First-principles data

According to DFT (r2SCAN), Sr4NiAu (space group P21/c) has a lowest plasma energy ħω_p over all polarisations of 1.96 eV, a flat-surface solar absorptance of 39 %, a quasi-static Q_LSPR (−ε_1/ε_2) at 633 nm of 0.70, an optical reflectivity at a wavelength of 633 nm of 59 %, a luminous transmittance in daylight (10 nm film) of 49 % and an absolute reflectance anisotropy between polarizations at 633 nm of 8 points. At the DFT-PBEsol level, BaCaPt (space group No. 62) (wavelength: 633, thickness: 10) shows a lowest plasma energy ħω_p over all polarisations of 2.14 eV, a transparency bandwidth above the lowest plasmon energy of 0.00 eV, an optical reflectivity at a wavelength of 633 nm of 60 %, a quasi-static Q_LSPR (−ε_1/ε_2) at 633 nm of 0.62, a lightness in CIE L*a*b* colour space of 76 and an a* value of 4. At the DFT (r2SCAN) level, CuGaAl (space group F-43m) (wavelength: 350, thickness: 10) shows a lowest plasma energy ħω_p over all polarisations of 8.41 eV, a ratio of the second-largest to the largest principal plasma energy of 1, an optical reflectivity at a wavelength of 350 nm of 76 %, a quasi-static Q_LSPR (−ε_1/ε_2) at 350 nm of 1.48, a lightness in CIE L*a*b* colour space of 72 and an a* value of 5. According to DFT (r2SCAN), Mo₃Tc (space group No. 225) (wavelength: 633, thickness: 10) has a lowest plasma energy ħω_p over all polarisations of 7.98 eV, an optical reflectivity at a wavelength of 633 nm of 48 %, a quasi-static Q_LSPR (−ε_1/ε_2) at 633 nm of 0.00, a lightness in CIE L*a*b* colour space of 82, an a* value of -8 and a b* component in CIE L*a*b* color space of -4.